rev-vdW-DF2//r2SCAN+rVV10 predicts that the reaction 1/2 H2(g) → H(surface) on originally adsorbate-free Si(100) with buckled dimer rows in p(2×2) order, with 10.2 H nm⁻² added by adsorption (cell area 1.18 nm²) (remark: r2SCAN+rVV10 missed its lab check on metals; a rebuilt layer, which a real surface needn't reach) has a ΔEr averaged over coverage from 0 to this value of -0.67 eV and a mean differential reaction energy over the coverage step from 8.5 per nm² to this coverage of -0.12 eV.
rev-vdW-DF2//r2SCAN+rVV10 predicts that the reaction Cl(g) → Cl(surface) on Cl adsorbed on clean Al(100), coverage 3.1 nm⁻² (cell area 1.27 nm²) (remark: r2SCAN+rVV10 missed its lab check; a rebuilt layer, which a real surface needn't reach) has a ΔEr averaged over coverage from 0 to this value of -3.63 eV.
RPBE//r2SCAN+rVV10 gives the reaction OH(surface) + HBr(g) → Br(surface) + H2O(g) on hydroxylated monoclinic HfO2(-111), with 2.3 terminal OH and 2.3 bridging OH per nm², after replacing 0.8 OH per nm² by Br (1.31 nm² cell) (remark: not checked against measurements) a ΔEr averaged over coverage from 0 to this value of -0.30 eV.
r2SCAN+rVV10 predicts that the reaction 1/2 F2(g) → F(surface) on F adsorbed on clean Cu(110), coverage 5.6 nm⁻² (cell area 0.72 nm²) (remark: this method missed its lab check) has a ΔEr averaged over coverage from 0 to this value of -3.43 eV and a mean differential reaction energy over the coverage step from 2.8 per nm² to this coverage of -3.39 eV.